Computed values

We ran r²SCAN+rVV10+SOC on a 2D sheet of trigonal HfZrSnSe6 [P312] (1-layer slab) (remark: doubtful: it includes the strain energy of another functional's geometry) and found that its formation energy is -1.05 eV per atom.

When NaLiCa2H2Si2O8 [P1] is calculated with r2SCAN (remark: doubtful: it includes the strain energy of another functional's geometry), the formation energy is -2.67 eV per atom.